[HSE06] GeSi3 (space group P-4m2, no. 115), point defect S_Ge, alloy with an ordered atomic arrangement (remark: a less sure level; a charge may not be stable; this method missed its lab check on levels): 0–0 transition energy for electron capture starting from charge state +2 = 0.51 eV, E_rel (e⁻ capture at q = +2) = 0.05 eV, free-to-bound emission peak (radiative electron capture, initial q = +2) = 0.46 eV, spectral width of the emission at T = 300 K (e⁻ capture, initial q = +2) = 0.12 eV
[transition-state theory on HSE06-D3(BJ)//r2SCAN+rVV10] non-crystalline HfO2 with 6.7 surface OH groups per square nanometer, reaction HfCl4 → HfCl3* + Cl* at a full inhibitor layer of butylphosphonic acid (bound by BuPO3H2 + OH* → PC4H10O3* + H2O; 3.3 per nm²), less one molecule per cell,, lateral cell area 1.19 nm², under 10 Pa of gas (remark: not checked against measurements; an unconfirmed saddle; one patch of a glass that a learned potential made; with estimated vibrations): log10(k/s⁻¹) from the adsorbed state at 250 °C = 10.9